Calculated properties

[ωB97M-V/SMD//B3LYP-D4] sixth intermediate in the aqueous cleavage of the Si-N bond of Si(NH2)2(OH)-NHSiH3 (a cluster model of silicon nitride) by HF, 6 further explicit waters, etchant at 1 mol/L, associative path; at this point: adduct: Wiberg index of the scissile Si–N bond to the leaving group = 0.40, net atomic charge of the silicon centre from intrinsic atomic orbitals = 1.79 e, IAO charge q(N) of the leaving atom = -0.93 e, Si-F Wiberg bond order (new bond) = 0.47
[ωB97M-V/SMD//B3LYP-D4] third transition state in the aqueous cleavage of the Si-N bond of Si(NH2)2F-N(SiH3)2 (a cluster model of silicon nitride) by HO2⁻ (keeping its O-O bond), 3 further explicit waters, etchant at 1 mol/L, associative path; at this point: Si-O forms and 2 H transfers: Wiberg index of the scissile Si–N bond to the leaving group = 0.61, net atomic charge of the silicon centre from intrinsic atomic orbitals = 1.77 e, IAO charge q(N) of the leaving atom = -1.33 e, Wiberg bond order of the Si–O bond being formed = 0.31
[ωB97M-V/SMD//B3LYP-D4] second intermediate in the aqueous cleavage of the Si-N bond of Si(OH)3-NHSi(OH)3 (a cluster model of silicon nitride) by F⁻ with NH4⁺, 3 further explicit waters, etchant at 1 mol/L, its parts already together, associative path; at this point: adduct: Wiberg index of the scissile Si–N bond to the leaving group = 0.41, net atomic charge of the silicon centre from intrinsic atomic orbitals = 1.90 e, IAO charge q(N) of the leaving atom = -0.97 e, Si-F Wiberg bond order (new bond) = 0.52
[ωB97M-V/SMD//B3LYP-D4] the third intermediate in the aqueous cleavage of the Si-N bond of Si(OSiH3)(NH2)2-NHSiH3 (a cluster model of silicon oxynitride) by two HF, 3 further explicit waters, etchant at 1 mol/L, its parts already together, associative path; at this point: adduct: Wiberg index of the scissile Si–N bond to the leaving group = 0.67, net atomic charge of the silicon centre from intrinsic atomic orbitals = 1.80 e, IAO charge q(N) of the leaving atom = -1.20 e, Si-F Wiberg bond order (new bond) = 0.50
[ωB97M-V/SMD//B3LYP-D4] the fourth transition state in the aqueous cleavage of the Si-N bond of SiF3-NHCH3 (a cluster model of SiCN) by F⁻, 3 further explicit waters, etchant at 1 mol/L, associative path; at this point: Si-N breaks: Wiberg index of the scissile Si–N bond to the leaving group = 0.05, net atomic charge of the silicon centre from intrinsic atomic orbitals = 2.04 e, IAO charge q(N) of the leaving atom = -0.69 e
[ωB97M-V/SMD//B3LYP-D4] the first transition state in the aqueous cleavage of the Si-N bond of Si(NH2)3-NH2 (a cluster model of silicon nitride) by acid hydrolysis with H3O⁺, 2 further explicit waters, etchant at 1 mol/L, associative path; at this point: Si-O forms: Wiberg index of the scissile Si–N bond to the leaving group = 0.87, net atomic charge of the silicon centre from intrinsic atomic orbitals = 1.75 e, IAO charge q(N) of the leaving atom = -1.04 e, Wiberg bond order of the Si–O bond being formed = 0.18
[ωB97M-V/SMD//B3LYP-D4] transition state 4 for OH⁻-mediated Si-N bond scission in Si(OH)₃-NH₂, a cluster model of SiN_x, in aqueous solution, 2 further explicit waters, etchant at 1 mol/L, associative path; at this point: Si-N breaks: Wiberg index of the scissile Si–N bond to the leaving group = 0.18, net atomic charge of the silicon centre from intrinsic atomic orbitals = 1.84 e, IAO charge q(N) of the leaving atom = -0.80 e
[ωB97M-V/SMD//B3LYP-D4] aqueous-phase TS2 for Si-N bond dissociation of the silicon nitride cluster Si(NHSiH₃)₂F-NHSiH₃ by HF accompanied by H₃PO₄, 3 further explicit waters, etchant at 1 mol/L, its parts already together, associative path; at this point: H transfer: Wiberg index of the scissile Si–N bond to the leaving group = 0.66, net atomic charge of the silicon centre from intrinsic atomic orbitals = 1.84 e, IAO charge q(N) of the leaving atom = -1.06 e
[ωB97M-V/SMD//B3LYP-D4] third transition state in the aqueous cleavage of the Si-N bond of Si(NH₂)₃-NH₂ (a cluster model of silicon nitride) by acid hydrolysis with H₃O⁺, 1 further explicit water, etchant at 1 mol/L, associative path; at this point: Si-N breaks: Wiberg index of the scissile Si–N bond to the leaving group = 0.11, net atomic charge of the silicon centre from intrinsic atomic orbitals = 1.82 e, IAO charge q(N) of the leaving atom = -0.85 e
[ωB97M-V/SMD//B3LYP-D4] second intermediate of the Si(OH)₃–NHSiH₃ cluster (modelling silicon nitride) during acid hydrolysis of its Si–N bond with H₃O⁺ in water, 4 further explicit waters, etchant at 1 mol/L, associative path; at this point: adduct: Wiberg index of the scissile Si–N bond to the leaving group = 0.39, net atomic charge of the silicon centre from intrinsic atomic orbitals = 1.86 e, IAO charge q(N) of the leaving atom = -0.94 e
[ωB97M-V/SMD//B3LYP-D4] INT1 for F⁻-mediated Si–N bond cleavage in SiF₃–NHSi(CH₃)₃ (SiCN cluster model) in water, 3 further explicit waters, etchant at 1 mol/L, associative path; at this point: adduct: Wiberg index of the scissile Si–N bond to the leaving group = 0.76, net atomic charge of the silicon centre from intrinsic atomic orbitals = 1.99 e, IAO charge q(N) of the leaving atom = -1.17 e
[ωB97M-V/SMD//B3LYP-D4] 2nd intermediate of HF with H₃O⁺ cleaving the Si–N bond of Si(OH)₃–NHSi(NH₂)₃ (cluster model, silicon nitride) in aqueous solution, 3 further explicit waters, etchant at 1 mol/L, its parts already together, associative path; at this point: adduct: Wiberg index of the scissile Si–N bond to the leaving group = 0.39, net atomic charge of the silicon centre from intrinsic atomic orbitals = 1.90 e, IAO charge q(N) of the leaving atom = -0.96 e, Si-F Wiberg bond order (new bond) = 0.51
[ωB97M-V/SMD//B3LYP-D4] the first intermediate in the aqueous cleavage of the Si-N bond of Si(OPO(OH)2)(OH)2-NHSiH3 (a cluster model of nitride in phosphoric acid) by HF with H3PO4, 3 further explicit waters, etchant at 1 mol/L, its parts already together, associative path; at this point: adduct: Wiberg index of the scissile Si–N bond to the leaving group = 0.43, net atomic charge of the silicon centre from intrinsic atomic orbitals = 1.87 e, IAO charge q(N) of the leaving atom = -0.93 e
[ωB97M-V/SMD//B3LYP-D4] TS1 for HF cleavage of the Si-N bond in Si(OH)₃-NHSi(OH)₃, a Si3N4 cluster model, in the presence of H₃PO₄ in water, 3 further explicit waters, etchant at 1 mol/L, its parts already together, associative path; at this point: Si-F forms and 2 H transfers: Wiberg index of the scissile Si–N bond to the leaving group = 0.49, net atomic charge of the silicon centre from intrinsic atomic orbitals = 1.89 e, IAO charge q(N) of the leaving atom = -0.97 e, Wiberg bond order of the Si–F bond being formed = 0.19
[ωB97M-V/SMD//B3LYP-D4] second intermediate of the SiF₃–N(SiH₃)₂ cluster (modelling silicon nitride) during acid hydrolysis of its Si–N bond with H₃O⁺ in water, 6 further explicit waters, etchant at 1 mol/L, associative path; at this point: adduct: Wiberg index of the scissile Si–N bond to the leaving group = 0.74, net atomic charge of the silicon centre from intrinsic atomic orbitals = 1.94 e, IAO charge q(N) of the leaving atom = -1.33 e, Si-O Wiberg bond order (new bond) = 0.69
[ωB97M-V/SMD//B3LYP-D4] fourth intermediate in the aqueous cleavage of the Si-N bond of Si(NH2)2(OH)-N(SiH3)2 (a cluster model of silicon nitride) by HF with HCl, 3 further explicit waters, etchant at 1 mol/L, its parts already together, associative path; at this point: adduct: Wiberg index of the scissile Si–N bond to the leaving group = 0.61, net atomic charge of the silicon centre from intrinsic atomic orbitals = 1.78 e, IAO charge q(N) of the leaving atom = -1.32 e, Si-F Wiberg bond order (new bond) = 0.45